Within r²SCAN, monoclinic Ba₂Ru₃O₈ in C2/m (-3.6% (001) biaxial strain) is found to have a longest O bond length in the first coordination shell of 2.101 Å and a relative change in the (001) interplanar spacing of 4.267 %. monoclinic Ta₃NbO₁₀ in Cm (+1.6% (001) biaxial strain) was studied in HSE, where its longest O bond length in the first coordination shell equals 2.172 Å and its relative change in the (001) interplanar spacing equals -0.943 %. Within r²SCAN, triclinic NaC₉H₇O₇ in P1̄ (-1.5% [001] uniaxial strain, lateral dimensions fixed) (remark: doubtful: two programs disagree under PBEsol) is found to have a longest O bond length in the first coordination shell of 1.457 Å. orthorhombic MoO₃ in Cmcm (-0.8% (100) biaxial strain) was studied in r2SCAN+rVV10, where its longest O bond length in the first coordination shell equals 1.927 Å and its relative change in the (100) interplanar spacing equals 0.128 %. Within r²SCAN, Ca3Ti2O7 in Cmc21 (at 5 GPa) is found to have a longest O bond length in the first coordination shell of 1.971 Å and a volumetric strain of -2.823 %. Within r²SCAN, monoclinic CaIn₂SiO₆ in Cc (-1.2% (001) biaxial strain) is found to have a longest O bond length in the first coordination shell of 2.538 Å and a relative change in the (001) interplanar spacing of 0.894 %. orthorhombic ZrO₂ in Pca2₁ (-3% (010) biaxial strain) was studied in HSE, where its longest O bond length in the first coordination shell equals 2.220 Å and its relative change in the (010) interplanar spacing equals 2.094 %. monoclinic C₁₀H₁₀O₂S₂ in C2/c (-0.75% (010) biaxial strain) was studied in HSE06+D3, where its longest O bond length in the first coordination shell equals 1.420 Å and its relative change in the (010) interplanar spacing equals 1.103 %. BaCr2O5 in Pmmn (+4.5% uniaxial strain along [001]) was studied in HSE, where its longest O bond length in the first coordination shell equals 1.993 Å and its average transverse strain equals -1.007 %. Within r²SCAN, orthorhombic Sr₂Cu₃O₅ in Immm (-2.25% (001) biaxial strain) is found to have a longest O bond length in the first coordination shell of 2.165 Å and a relative change in the (001) interplanar spacing of 2.054 %. Within r2SCAN+rVV10, triclinic C₁₂H₄I₄O₂S₄ in P1̄ (-0.5% (100) biaxial strain) is found to have a longest O bond length in the first coordination shell of 1.239 Å and a relative change in the (100) interplanar spacing of 0.435 %. Within HSE, Mg2VO3 in Immm (+1% uniaxial strain along [010]) is found to have a longest O bond length in the first coordination shell of 2.153 Å and an average transverse strain of -0.190 %. monoclinic AuSb₃O₆ in P2/m (at p = 10 GPa) was studied in GGA-PBEsol, where its longest O bond length in the first coordination shell equals 2.353 Å and its volumetric strain equals -10.70 %. Within r²SCAN, orthorhombic Ta₂MoO₈ in Cmm2 (+1.6% (100) biaxial strain) is found to have a longest O bond length in the first coordination shell of 2.261 Å and a relative change in the (100) interplanar spacing of -0.921 %. Within r2SCAN+D3(BJ), triclinic C₄H₆N₄O₃Se₂ in P1̄ (-1.6% (100) biaxial strain) is found to have a longest O bond length in the first coordination shell of 1.614 Å. Within HSE, orthorhombic HfZrMoTiO₈ in P222 (-0.8% strain applied along the [010] axis) is found to have a longest O bond length in the first coordination shell of 2.156 Å and an average transverse strain of 0.207 %. triclinic C₆H₄F₈N₂O₆ in P1̄ was studied in HSE06+D3, where its longest O bond length in the first coordination shell equals 1.424 Å. Within r²SCAN, wadsleyite (Mg2SiO4) in Imma is found to have a longest O bond length in the first coordination shell of 2.027 Å. Within r²SCAN, orthorhombic Bi₂TeO₆ in Cmce is found to have a longest O bond length in the first coordination shell of 2.350 Å. Within GGA-PBEsol, orthorhombic SrV₁₀O₁₅ in Cmce (+1% strain applied along the [010] axis) is found to have a longest O bond length in the first coordination shell of 2.176 Å and an average transverse strain of -0.433 %. monoclinic Pb₃GeO₈ in P2 (-3% (001) biaxial strain) was studied in r²SCAN, where its longest O bond length in the first coordination shell equals 2.190 Å and its relative change in the (001) interplanar spacing equals 2.921 %. orthorhombic CaZrO₃ in Pnma was studied in r²SCAN, where its longest O bond length in the first coordination shell equals 2.449 Å. Within r²SCAN, orthorhombic Co₂PdSiO₄ in Fmm2 (-1.5% (001) biaxial strain) is found to have a longest O bond length in the first coordination shell of 1.637 Å and a relative change in the (001) interplanar spacing of 2.256 %. Within GGA-PBEsol, orthorhombic SrO₂ in Pnma (-1.6% (001) biaxial strain) is found to have a longest O bond length in the first coordination shell of 1.486 Å and a relative change in the (001) interplanar spacing of 2.409 %. Within r2SCAN+D3(BJ), C6H6O7 in P212121 (at 0.5 GPa) is found to have a longest O bond length in the first coordination shell of 1.425 Å and a volumetric strain of -2.356 %. Within HSE, Ba2HfOS3 in Immm (+1% biaxial strain in the (001) plane) is found to have a longest O bond length in the first coordination shell of 2.078 Å and a relative change in the (001) interplanar spacing of -0.513 %. Within r²SCAN, monoclinic SnNb₂O₆ in C2/c (-1.2% strain applied along the [100] axis) is found to have a longest O bond length in the first coordination shell of 2.209 Å and an average transverse strain of 0.298 %. triclinic C₁₂H₁₀Cl₂ZnN₂O₄ in P1̄ was studied in HSE06+D3, where its longest O bond length in the first coordination shell equals 1.235 Å. C4H6O2S2 in P-1 (at 4.5 GPa) was studied in HSE06+D3, where its longest O bond length in the first coordination shell equals 1.232 Å and its volumetric strain equals -18.77 %. BiNbO4 in P-1 (+0.5% biaxial strain in the (010) plane) was studied in r²SCAN, where its longest O bond length in the first coordination shell equals 2.370 Å and its relative change in the (010) interplanar spacing equals -0.349 %. orthorhombic CuO in Cmce was studied in r²SCAN, where its longest O bond length in the first coordination shell equals 1.962 Å. monoclinic Na₃Mn₂BiO₆ in C2 (+0.75% (001) biaxial strain) was studied in r²SCAN, where its longest O bond length in the first coordination shell equals 2.006 Å and its relative change in the (001) interplanar spacing equals -0.417 %.